DFT results

| Crystal | Space group | Case | Theory | Remark | Result | measured |
|---|---|---|---|---|---|---|
| tetragonal La$_2$Pd$_4$P$_3$ (100) surface | I$\bar{4}$m2, No. 119 | 8.3 Å film | r2SCAN meta-GGA | - | average nearest-neighbour interatomic distance 2.531 Å; separation of the film's two opposite outermost atomic planes 6.714 Å; minimum distance between any two atoms 2.313 Å | - |
| Nb6Mo5Pt | Immm | - | PET-OMat-S (machine-learned potential) | - | softest optical mode frequency at q = 0 (negative if unstable) 105.9 1/cm | - |
| 1T-PtSe$_2$ | P$\bar{3}$m1, No. 164 | Cd$_{Pt}$, 1 in 9 | SevenNet-l3i5 (machine-learned potential) | doubtful: it includes the strain energy of another functional's geometry | energy of substitution 0.66 eV | - |
| orthorhombic Ti$_3$Rh$_6$Sn$_2$Ge | Immm, No. 71 | - | r2SCAN+SOC | - | calculated band gap 0.00 eV | - |
| monoclinic Ge$_5$Te$_6$ | C2/m, No. 12 | - | PET-OMAD-S (machine-learned potential) | - | G$_{Hill}$ 21.23 GPa; Young's modulus E in the Hill approximation 54.51 GPa; Hill-averaged Poisson ratio 0.284; v$_L$ (polycrystal) 3.294 km s⁻¹; aggregate shear-wave velocity V$_S$ 1.810 km s⁻¹; elastic-constant Debye temperature T$_D$ 202.0 K | - |
| orthorhombic RuNi$_4$ | Immm, No. 71 | - | SevenNet-0 (machine-learned potential) | - | mean atomic volume 11.5 Å^3/atom | - |
| GaGeTe | C2/m | - | rev-vdW-DF2 | - | unit cell dimension a 7.092 Å; unit cell dimension b 4.105 Å; c-axis lattice parameter 11.87 Å; mass density 5.292 g/cc; average nearest-neighbour interatomic distance 2.532 Å; average nearest-neighbor distance around Te (CN = 3) 2.690 Å | GaGeTe (rhombohedral, R-3m): density = 5.3 g/cm³ (directly measured, below X-ray density) |
| cubic CmAs (001) surface | Fm$\bar{3}$m, No. 225 | 5.8 Å film | HISS | doubtful: it includes the strain energy of another functional's geometry | surface energy per unit area 0.65 J/m² | - |
| tetragonal La$_2$ZrRh$_4$Sb$_3$ | P$\bar{4}$m2, No. 115 | - | DFT (PBEsol) | doubtful: it relaxed to a cell whose proportions differ from the given one's by over 8% | N(E) within ~0.4 eV of E$_F$ 0.723 states/eV per atom | - |
| trigonal Ba$_2$SrS$_3$ | P$\bar{3}$m1, No. 164 | La$_{Ba}$, 1 in 18 | r2SCAN+D3(BJ)-ATM+SOC | doubtful: it includes the strain energy of another functional's geometry | energy of substitution 0.20 eV | - |
| orthorhombic CaZnIn | Pnma, No. 62 | V$_{In}^{×}$, 24-atom cell, from the pure elements | r2SCAN+SOC | doubtful: it includes the strain energy of another functional's geometry | E$_f$ 1.78 eV | - |
| Hf3Ti5Si8 | Pm | Ge substituting for Si (site 4 of 8), 1 in 16 | r2SCAN meta-GGA | - | energy of substitution 0.42 eV | - |